Q: What does r2SCAN meta-GGA give for Sc₅FeZn₄ (P4/mmm, No. 123)?
A: The DOS at the Fermi level is 0.84 per eV per atom.

Q: What does r2SCAN meta-GGA give for La₃Au₈Ge₃ (C2/m, No. 12)?
A: The DOS at the Fermi level is 0.37 per eV per atom.

Q: What does r2SCAN meta-GGA give for Sc₃Si (P4₂/n, No. 86)?
A: The DOS at the Fermi level is 0.94 per eV per atom.

Q: What does r2SCAN meta-GGA give for Ti₆NbZn (P4/mmm, No. 123)?
A: The DOS at the Fermi level is 1.15 per eV per atom.

Task: estimate the r2SCAN meta-GGA result for RuIrPdPt (P4mm, No. 99).
Answer: DOS at the Fermi level 0.88 per eV per atom

Task: estimate the r2SCAN+rVV10 result for Ta₄SeS (P4mm, No. 99).
Answer: DOS at the Fermi level 0.59 per eV per atom

Q: What does r2SCAN meta-GGA give for NaTl (sodium thallide) (Fd-3m, No. 227)?
A: The DOS at the Fermi level is 0.26 per eV per atom.

Task: estimate the r2SCAN meta-GGA result for Fe₃Pd₆Pt (P2₁/m, No. 11).
Answer: DOS at the Fermi level 0.54 per eV per atom

Q: What does r2SCAN+rVV10 give for PdZrTe2 (P21/c)?
A: The DOS at the Fermi level is 0.12 per eV per atom.

Task: estimate the r2SCAN meta-GGA result for xifengite (Fe₅Si₃).
Answer: DOS at the Fermi level 0.56 per eV per atom

Task: estimate the r2SCAN meta-GGA result for Y₂Co (Pnma, No. 62).
Answer: DOS at the Fermi level 1.07 per eV per atom

Task: estimate the r2SCAN meta-GGA result for TiIr3Zn2 (Cmmm).
Answer: DOS at the Fermi level 0.18 per eV per atom

Q: What does r2SCAN meta-GGA give for Ca₃Cu₂Zn₄ (C2/m, No. 12)?
A: The DOS at the Fermi level is 0.55 per eV per atom.

Task: estimate the r2SCAN meta-GGA result for ScNbSb (I4/mmm, No. 139).
Answer: DOS at the Fermi level 0.59 per eV per atom

Q: What does r2SCAN meta-GGA give for Ti₅NiSn₂ (Pm, No. 6)?
A: The DOS at the Fermi level is 0.49 per eV per atom.

Task: estimate the r2SCAN+U result for CuMg₁₄MnO₁₆ (Pmmm, No. 47).
Answer: DOS at the Fermi level 0.074 per eV per atom